Calculated properties

| crystal | symmetry | system | functional | remark | result |
|---|---|---|---|---|---|
| Cs₂FI | P4/mbm, no. 127 | iodine-site tellurium, 1 out of 8 | DFT-PBEsol | - | net magnetic moment of the simulation cell (spin only) 1 Bohr magnetons; largest single-site spin moment (m_max) 0.614 Bohr magnetons |
| alpha-cesium chloride | Pm-3m, no. 221 | neutral cesium-site vacancy, 32-atom simulation cell | PBE+D3(BJ) | doubtful: the moment doesn't fit the electron count, so bands are partly filled on this k-mesh | net magnetic moment of the simulation cell (spin only) 0.775 Bohr magnetons; largest single-site spin moment (m_max) 0.059 Bohr magnetons |
| tetragonal strontium nickel tungstate | - | tungsten-site niobium, 1 out of 4 | mBJ | - | net magnetic moment of the simulation cell (spin only) 7 Bohr magnetons; largest single-site spin moment (m_max) 1.743 Bohr magnetons |
| Mn₂SeTe | Cm, no. 8 | neutral selenium-site vacancy, 32-atom simulation cell | HSE03 | - | net magnetic moment of the simulation cell (spin only) 0.000 Bohr magnetons; largest single-site spin moment (m_max) 4.504 Bohr magnetons |
| LaYGeO₅ | Pc, no. 7 | oxygen-site arsenic (site 4 of 10), 1 out of 20 | DFT-r2SCAN | - | net magnetic moment of the simulation cell (spin only) 1 Bohr magnetons; largest single-site spin moment (m_max) 0.260 Bohr magnetons |
| CdSc2O4 | Fd-3m | neutral Sc vacancy, 28-atom cell | DFT-r2SCAN | doubtful | net magnetic moment of the simulation cell (spin only) 3.001 Bohr magnetons |
| Ge₃SiO₈ | C2/m, no. 12 | neutral germanium-site vacancy (site 1 of 2), 48-atom simulation cell | DFT-PBEsol | doubtful: the moment doesn't fit the electron count, so bands are partly filled on this k-mesh | net magnetic moment of the simulation cell (spin only) 3.459 Bohr magnetons; largest single-site spin moment (m_max) 0.400 Bohr magnetons |
| NaMnO2 | P-1 | neutral Li interstitial, 24-atom cell | DFT-r2SCAN | - | net magnetic moment of the simulation cell (spin only) 0.924 Bohr magnetons; largest single-site spin moment (m_max) 4.112 Bohr magnetons |